DFT results

Q: What does GGA-PBEsol give for the Ge1 Sn1(0 0 1) surface (P2<sub>1</sub>) (hydrogen-terminated film, 15.1 Å thick)?
A: The electron affinity is 4.32 eV.

Q: What does HSE06 give for the (100) surface of Zn5S4Te (I-4) (13.0 Å film)?
A: The electron affinity is 3.70 eV.

Q: What does HSE06 give for the Cs4 O4 Rh1(0 1 0) surface (C2/m) (9.9 Å slab)?
A: The electron affinity is 2.26 eV.

Task: estimate the HSE06 result for the (001) surface of YAgSe2 (P-421m) (8.6 Å film).
Answer: electron affinity 3.28 eV

Q: What does GGA-PBEsol give for the As1 Ga4 N1 P2(11-20) surface (P3m1) (7.4 Å slab)?
A: The electron affinity is 4.12 eV.

Q: What does r2SCAN+SOC give for the Cl2 Cs2 F2 Pb1(1 0 0) surface (I4/mmm) (12.2 Å slab)?
A: The electron affinity is 2.10 eV.

Q: What does HSE06 give for the Ba1 Ga1 H1 Sn1(11-20) surface (P3m1) (6.8 Å slab) (remark: doubtful: the cells may differ in a second way, such as a distortion that only some of them made, so their differences needn't come from the stated change)?
A: The electron affinity is 3.66 eV.

Q: What does HSE06+D3 give for an isolated sheet of Hf1 Se3 Te1 Zr1 (C2/m) (1 ML)?
A: The electron affinity is 4.98 eV.

Task: estimate the PBEsol+D3(BJ) result for the Al2 As3 Ga1(0 1 0) surface (Pmn2<sub>1</sub>) (12.1 Å slab).
Answer: electron affinity 4.23 eV

Task: estimate the r²SCAN result for the (010) surface of ThTlTe2Br (P21/m) (8.9 Å film).
Answer: electron affinity 3.66 eV

Q: What does r²SCAN give for the La1 O1 S1(1 1 0) surface (Cmce) (5.4 Å slab)?
A: The electron affinity is 1.66 eV.

Q: What does HSE06 give for the Al1 In1 S2(0 1 0) surface (Ima2) (18.0 Å slab)?
A: The electron affinity is 3.37 eV.

Task: estimate the HSE06+D3(BJ) result for an isolated sheet of S8 V1 Zr3 (R-3m) (2L) (remark: doubtful).
Answer: electron affinity 5.79 eV

Q: What does HISS give for an isolated sheet of Pt2 S1 Se3 (remark: doubtful)?
A: The electron affinity is 4.38 eV.

Q: What does r²SCAN give for the Cl1 F6 K1(11-20) surface (R-3) (3.7 Å slab)?
A: The electron affinity is 5.37 eV.

Q: What does HISS give for the Al1 Fe1 La2 O6(1 0 0) surface (I4/m) (5.4 Å slab) (remark: not the ground state)?
A: The electron affinity is 2.32 eV.

Q: What does optPBE-vdW give for the Ba3 In2 O4 S2(1 0 1) surface (I4/mmm) (8.4 Å slab)?
A: The electron affinity is 4.24 eV.

Task: estimate the HISS+SOC result for the Co1 Ge1 Te1(0 0 1) surface (Pbca) (16.5 Å slab).
Answer: electron affinity 4.37 eV

Task: estimate the HSEsol result for an isolated sheet of P (elemental phosphorus) (P-3m1) (1 ML).
Answer: electron affinity 4.01 eV

Task: estimate the HSE06 result for the Rb1 Sb2 Tl1 Zn2(11-20) surface (P-3m1) (9.0 Å slab).
Answer: electron affinity 2.96 eV

Task: estimate the mBEEF result for the Cd1 Hg2 Te5 Zn2(0 1 0) surface (R3m) (4.5 Å slab).
Answer: electron affinity 3.66 eV

Q: What does r²SCAN give for the Ba1 Ir1 O6 Sb1(11-20) surface (P312) (10.6 Å slab)?
A: The electron affinity is 5.12 eV.

Task: estimate the mBEEF result for the (010) surface of Ir2S3 (Pbcn) (9.0 Å film).
Answer: electron affinity 5.50 eV

Task: estimate the HSE06 result for a (0 1 0) slab of ZnSe (zinc monoselenide) (Pmmn) (18.4 Å slab).
Answer: electron affinity 3.69 eV
Experiment gives ZnSe (F-43m) an electron affinity of 4.09 eV (300 K).